PET-OMat-S (machine-learned potential) predicts that Zn$_{4}$AgCu$_{3}$Hf$_{4}$Mg$_{4}$ (#215) has a bulk modulus of 94 GPa.